Calculated properties

compound	theory	remark	magnitude of the transition state's imaginary frequency [cm-1]	F-H distance in the transition state (breaking bond) [Å]	Mn-C distance in the transition state (breaking bond) [Å]	C-H distance in the transition state (forming bond) [Å]	Mn-F distance in the transition state (forming bond) [Å]
gas-phase reaction MnCp2 + HF → MnCpF + CpH	PBE0-D3(BJ)	a ground state's spin is unsure	896	1.203	3.142	1.368	2.025